First-principles data

AlBe2HgCuTe5 (space group C222, no. 21) by DFT-r2SCAN => elastic shear modulus 27 GPa, Young's modulus (Y) 70 GPa
MgK2SiS4 (space group I-42m, no. 121) by r2SCAN+rVV10 => elastic shear modulus 19 GPa, Young's modulus (Y) 48 GPa
Al2Ba3As4 (space group Pnma, no. 62) by r2SCAN+rVV10 => elastic shear modulus 25 GPa, Young's modulus (Y) 62 GPa
PdNi3Cs2Te4 (space group C222, no. 21) by DFT-r2SCAN => elastic shear modulus 21 GPa, Young's modulus (Y) 52 GPa
Cr3Fe2O12 (space group R-3, no. 148) by r2SCAN+U+rVV10 => elastic shear modulus 22 GPa, Young's modulus (Y) 53 GPa
Sn4LaSr5O14 (space group Cm, no. 8) by r2SCAN+rVV10 => elastic shear modulus 59 GPa, Young's modulus (Y) 155 GPa
BiLaO3 (space group P-43m, no. 215) by r2SCAN+U => elastic shear modulus 36 GPa, Young's modulus (Y) 91 GPa
Mo2Ca3O7 (space group Cmc2_1, no. 36) by DFT-r2SCAN => elastic shear modulus 67 GPa, Young's modulus (Y) 177 GPa
dysprosium ferrite orthoferrite by r2SCAN+U => elastic shear modulus 92 GPa, Young's modulus (Y) 239 GPa
Sn3Pt2Mg (space group P4_2/mcm, no. 132) by DFT-r2SCAN => elastic shear modulus 36 GPa, Young's modulus (Y) 98 GPa
Sn2Ca6O (space group Fm-3m, no. 225) by DFT-r2SCAN => elastic shear modulus 39 GPa, Young's modulus (Y) 91 GPa
Co5Rh6Ge (space group P-3m1) by DFT-r2SCAN => elastic shear modulus 88 GPa, Young's modulus (Y) 231 GPa